Calculated properties

Formula; Space group; System; Method; Remark; Formation energy from the elements [eV/atom]
LiBa₄Bi₃O₁₂; Im-3m; -; HSE06; -; -1.84
C4H15B11Br6Ge; P-1; -; PBEsol+D3(BJ); doubtful: it includes the strain energy of another functional's geometry; -0.31
Ba₂TiSnO₆; Pmm2; -; HSE06; -; -2.74
VMoP₂; P-3m1; -; HSE06; doubtful: it includes the strain energy of another functional's geometry; -0.83
Co₂CuAl₄; R-3m; -; LAK; doubtful: it includes the strain energy of another functional's geometry; -0.25
BaWSe₃; Pm-3m; -; r²SCAN-L; -; -0.86
FeCoPt₂Ni₄; P-4m2; -; PBEsol; -; -0.11
Pb₂ZnOsO₆; I4/m; -; PBEsol; -; -1.17
C₄H₈N₂S₄; C2/m; -; MACE-MPA-0 (machine-learned potential); doubtful: it includes the strain energy of another functional's geometry; -0.13
MgHg₃Se₂Te₂; P3m1; -; rSCAN; doubtful: it includes the strain energy of another functional's geometry; -0.42
InSbO₂; R-3m; -; r2SCAN; -; -1.32
CuGa₂Te₄; P-42m; -; r2SCAN; -; -0.30
HfZr₃Pb₂As₂; P-3m1; P-3m1 atomic arrangement with 0% mixed pairs; r²SCAN+rVV10+SOC; doubtful: it includes the strain energy of another functional's geometry; -0.79
Li₂HgSnS₂Te₂; C2; -; r2SCAN; -; -0.71
Ca₅Pt₂Sn; I4/mcm; -; HSE06; -; -0.82
CuAl₂NSe₂; I-4m2; -; r2SCAN; -; -0.82
NaBaTiBiO₆; F-43m; -; r2SCAN; -; -2.31
IrC₆N₆H₃; P-31m; -; revTPSS; doubtful: it includes the strain energy of another functional's geometry; 0.26
hafnium dodecaboride; Fm-3m; -; LDA; -; -0.20
InGaP2; R3m; R3m order with 25% unlike pairs; PBEsol; -; -0.27
Sn₄P₅; C2/m; -; SevenNet-l3i5 (machine-learned potential); doubtful: it relaxed to a cell whose proportions differ from the given one's by over 8%; 0.14
MnFePtNi; P4mm; -; r2SCAN; not the ground state; -0.26
Zn₃SeTe₂; C2/c; -; vdW-DF2; doubtful: it includes the strain energy of another functional's geometry; -0.19
Cd₄PbTe₅; R-3m; -; r²SCAN+SOC; doubtful: it includes the strain energy of another functional's geometry; -0.40
SnSi3C2Ge2; Cm; -; PBEsol; -; 0.29
TbPt₄Au; F-43m; -; PET-OMat-S (machine-learned potential); -; -0.74
AgScSe₂; P4₂/m; -; OFR2; -; -0.95
La₂PtAu; Pmc2₁; -; PBEsol; -; -0.95
HgPb₃Se₂Te₂; Cmmm; -; MACE-MPA-0 (machine-learned potential); -; -0.37
Na₂AgP; Cmcm; -; PBEsol; -; -0.33
Mn₂GeSe₄; I-42m; -; PBEsol; -; -0.28
SnHg₂STe₂; P3m1; -; SG4; -; -0.15